Simulation summary

LDA predicts that a 2D Ga2S3 monolayer of the α-In2Se3 structure type (at +1% biaxial strain, in a form with sixfold metals and the middle anion centred (AbCaB), on the polar form's lattice) (remark: not checked against measurements) has a ΔE_tot w.r.t. the polar polymorph of 368.67 meV per 5-atom cell.
r2SCAN+rVV10 predicts that monolayer α-In2Se3 (at -1% biaxial strain, in a form with sixfold metals and the middle anion moved towards a lower metal, on the polar form's lattice) (remark: not checked against measurements) has a ΔE_tot w.r.t. the polar polymorph of -13.23 meV per 5-atom cell.
r2SCAN gives a 2D In2S3 monolayer of the α-In2Se3 structure type (in a form with sixfold metals and the middle anion moved along a lattice vector, on its own relaxed lattice) (remark: not checked against measurements) a ΔE_tot w.r.t. the polar polymorph of -7.16 meV per 5-atom cell.
PBEsol gives a 2D Ga2Se3 monolayer of the α-In2Se3 structure type (in a form with sixfold metals and the middle anion centred (AbCaB), on the polar form's lattice) (remark: not checked against measurements) a ΔE_tot w.r.t. the polar polymorph of 355.42 meV per 5-atom cell.